DFT results

Calculations on GeSi4C (Imm2, No. 44) with PET-OMat-S (machine-learned potential) yield an E_f of 0.17 eV per atom.
Calculations on IrCo5Pt2 (Amm2, No. 38) with MACE-MPA-0 (machine-learned potential) yield a wavenumber of the lowest-lying optical phonon at the Brillouin zone centre (negative if imaginary) of 75.75 cm-1.
With DFT-PBEsol, we obtain for Rb3ErV2O8 (P-3m1) (remark: not the ground state; doubtful: a reported test of magnetic order or of stability may not show what is said of it) a net spin moment of 0.21 Bohr magnetons per atom.
With DFT-PBEsol, we obtain for In4N3P (R3m, No. 160) an E_f of 0.05 eV per atom.
With MS-PBEl, we obtain for Mg2Au3Ag4 (C2/m) (at 10 GPa) a density of states within about 0.2 eV of the Fermi energy of 0.223 states/eV per atom.
With DFT (r2SCAN), we obtain for Nb3Si2 (P4/mbm, No. 127) (+1.6% biaxial strain in the (100) plane, other dimensions held) an average distance from each atom to its closest neighbor of 2.560 angstrom, a smallest first-neighbour distance of niobium of 2.622 angstrom and a maximum first-shell Nb–neighbour separation r_max of 2.720 angstrom.
With r2SCAN+rVV10, we obtain for LaCu2Ga2 (P4/nmm, No. 129) a computed band gap Eg of 0.00 eV.
Calculations on MgLaNi2Sb2 (P-3m1, No. 164) (on the lattice of MgLaNi2As2) with hybrid DFT (HSE06) yield a computed band gap Eg of 0.00 eV.
Calculations on FeMg6Ge2 (P-62m, No. 189) with DFT-PBEsol yield a density of states within about 0.2 eV of the Fermi energy of 0.438 states/eV per atom, a spin polarization P close to the Fermi level of -13.61 %, a G_VRH of 31.34 GPa, a Young's modulus (Voigt–Reuss–Hill average) of 79.27 GPa, a single-crystal elastic constant C11 of 120.2 GPa and a single-crystal elastic constant C12 of 34.80 GPa.
Calculations on Mn4Pt5Ni (P4/mmm) (at 1.5 GPa) with DFT-PBEsol (remark: doubtful) yield a density of states within about 0.2 eV of the Fermi energy of 0.910 states/eV per atom, a spin polarization P close to the Fermi level of 23.17 % and a highest spin magnetic moment among all atomic sites of 3.649 μ_B.
With hybrid DFT (HSE06), we obtain for Ba2PbMnO6 (P-3m1) (spins up-up-down) (remark: doubtful) an E − E(FM start) of -9.875 meV per Mn atom.
Calculations on BaRh3Sn2 (P6/mmm) (-1% biaxial strain in the (11-20) plane) with PBEsol+DMFT yield a computed band gap Eg of 0.00 eV.